Computed values

[DFT-HSE06] monoclinic HfO2 in P21/c, Mg on Hf's site next to Sn on Hf's site, in its lowest form at each charge (remark: the pair may not be bound; not checked against measurements): ΔE_f (q = -4, E_F = E_VBM) at a hydrostatic volume change ΔV/V_0 = -1.5% = 378 meV, ΔE_f (q = -4, E_F = E_VBM) at a hydrostatic volume change ΔV/V_0 = +1.5% = -326 meV, strain-induced shift in formation energy under -2% in-plane biaxial strain on (001), q = -4, E_F = E_VBM = 752 meV, strain-induced shift in formation energy under +2% in-plane biaxial strain on (001), q = -4, E_F = E_VBM = -700 meV, ΔE_f (q = -4, E_F = E_VBM) at -1% strain under uniaxial stress along [100] = 260 meV, ΔE_f (q = -4, E_F = E_VBM) at +1% strain under uniaxial stress along [100] = -264 meV